When a Sn atom occupying an In lattice site (Sn_In) in monoclinic AgInTeS (No. 9) is calculated with r²SCAN+rVV10 with HSE06 band edges, the number of unpaired electrons in the +1 charge state is 0.00, the number of unpaired electrons in the 0 charge state is 1 and the number of unpaired electrons in the -1 charge state is 0.00. When Eu on Zn's site in ZnGeAsP (Cc) is calculated with r²SCAN with HSE06 band edges (remark: further charges may be stable), the number of unpaired electrons in the +1 charge state is 6 and the number of unpaired electrons in the 0 charge state is 7. We ran r²SCAN with HSE06 band edges on a F atom occupying a Se lattice site (F_Se) in olivine-type Mg2GeSe4 (Wyckoff position 8d at (0.17, 0.52, 0.25)) and found that its number of unpaired electrons in the +1 charge state is 0.00, its number of unpaired electrons in the 0 charge state is 1 and its number of unpaired electrons in the -1 charge state is 0.00. We ran r²SCAN with HSE06 band edges on Mg vacancy in columbite-type MgV2O6 (Pbcn) and found that its number of unpaired electrons in the +4 charge state is 0.00, its number of unpaired electrons in the +3 charge state is 1, its number of unpaired electrons in the +2 charge state is 2 and its number of unpaired electrons in the -2 charge state is 0.00. When Zr on La's site in LaNbO4 (I41/a) is calculated with r²SCAN with HSE06 band edges (remark: further charges may be stable), the number of unpaired electrons in the +1 charge state is 0.00 and the number of unpaired electrons in the 0 charge state is 1. We ran r²SCAN with HSE06 band edges on interstitial Cl (Cl_i) in hexagonal Ba5Re3O15Cl (No. 185) and found that its number of unpaired electrons in the +1 charge state is 0.00, its number of unpaired electrons in the 0 charge state is 1 and its number of unpaired electrons in the -1 charge state is 0.00. When Cr on In's site in AgInGeTe4 (I-4) is calculated with r²SCAN+rVV10 with HSE06 band edges, the number of unpaired electrons in the +1 charge state is 2, the number of unpaired electrons in the 0 charge state is 3, the number of unpaired electrons in the -1 charge state is 4 and the number of unpaired electrons in the -2 charge state is 5. When a N atom occupying a Te lattice site (N_Te) in monoclinic Cu2MgSiTe3S (No. 8) (Wyckoff site 4b, x = 0.13, y = 0.24, z = 0.74) is calculated with r²SCAN+rVV10 with HSE06 band edges (remark: further charges may be stable), the number of unpaired electrons in the 0 charge state is 1 and the number of unpaired electrons in the -1 charge state is 0.00.